Computed values

| Compound | Space group | Functional | Result |
|---|---|---|---|
| PuSr2Rb3O6 | C2/m | r2SCAN shifted to the HSE06 gap | static refractive index n(0) 1.81; ion-clamped dielectric constant 3.28; RI at 589 nm 1.84; long-wavelength birefringence 0.042; 589 nm birefringence 0.047; Abbe's number 35 |
| double perovskite WFeCa2O6 | P21/c | r2SCAN+U shifted to the HSE06 gap | static refractive index n(0) 2.21; ion-clamped dielectric constant 4.89; RI at 589 nm 2.38; long-wavelength birefringence 0.082; 589 nm birefringence 0.184; photon energy at which the direct absorption coefficient reaches 1 μm⁻¹ 2.32 eV |
| Hg2Cs3F9 | P-3m1 | r2SCAN shifted to the HSE06 gap | static refractive index n(0) 3.65; ion-clamped dielectric constant 13.3; RI at 589 nm 0.68; long-wavelength birefringence 1.194; 589 nm birefringence 0.366; photon energy at which the direct absorption coefficient reaches 1 μm⁻¹ 0.47 eV |
| BaB4S7 | Pmn21 | r2SCAN shifted to the HSE06 gap | static refractive index n(0) 2.42; ion-clamped dielectric constant 5.87; RI at 589 nm 2.52; long-wavelength birefringence 0.030; 589 nm birefringence 0.038; Abbe's number 22 |